Calculated properties

trimethylsilylated α-cristobalite SiO2(101) (2.4 OSiMe3/nm², 2.4 OH/nm²), C atom (in C2HF3O2; bonded to 3 F and C) of reacted CF3COOH (turned into C3H4F3O2 (with CH3 from the slab, on Si)), coverage 0.61 per nm² by PBEsol ΔSCF on r2SCAN+rVV10 geometries (remark: its lab check passed, but had no case like this; one of several forms of this termination; other products may be lower) -> binding energy E_b of the carbon 1s level with respect to the vacuum level of the surface without adsorbates (calibrated to one measured line) 296.89 eV
bare amorphous InGaZnO4, F atom (bonded to Si, and to In of the surface) of intact adsorbed SiF4, coverage 0.86 per nm² by HSE06 ΔSCF on r2SCAN+rVV10 geometries (remark: its lab check passed, but had no case like this; one small patch, and a learned potential made the glass) -> binding energy E_b of the fluorine 1s level with respect to the vacuum level of the surface without adsorbates (calibrated to one measured line) 691.41 eV
baddeleyite-type HfO2, titanium substituting for hafnium, in its lowest form at each charge by HSEsol (remark: not checked against measurements) -> relaxation volume for q = +1, E_F at the VBM -6.6 Å^3, V_rel (q = +1, E_F = CBM) -4.8 Å^3
Si (space group Fd-3m), coherent twin boundary on (111), repeated every 34 Å by TASK on r2SCAN geometries (remark: not checked against measurements) -> computed reference band gap, defect-free bulk 1.020 eV
bare Ru(0001), tetrakis(dimethylamido)hafnium adsorbed on a full inhibitor layer of bis(dimethylamino)dimethylsilane (bound by SiMe2(NMe2)2 → SiC6H17N2* + ½ H2; 1.9 per nm²), less one molecule per cell,, 1.57 nm² cell by transition-state theory on r2SCAN+rVV10 (remark: not checked against measurements; with estimated vibrations) -> Arrhenius activation energy E_a,des for desorption of the intact molecule, T = 250 °C 1.08 eV, log10 of the prefactor of molecular desorption in s⁻¹ at 250 °C 19.1, 150 °C rate constant for desorption as the intact molecule, as log10(k/s⁻¹) 6.2, 250 °C rate constant for desorption as the intact molecule, as log10(k/s⁻¹) 8.7, 350 °C rate constant for desorption as the intact molecule, as log10(k/s⁻¹) 10.3
bare tungsten(110), reaction HfCl4 → HfCl3* + Cl* at a full inhibitor layer of methanesulfonic acid (bound by MeSO3H → CH3SO3* + ½ H2; 6.1 per nm²), 1.48 nm² cell, gas at 10 Pa by transition-state theory on r2SCAN+rVV10 (remark: not checked against measurements; a product has no bond to the surface, and might desorb; an inhibitor lifts off the surface, over an unknown barrier; from a constrained structure, not a true saddle; includes a rearrangement of the surface; the inhibitors move aside, over an unknown barrier; with estimated vibrations) -> log k_b (base 10, backward reaction, s⁻¹) at 250 °C 5.8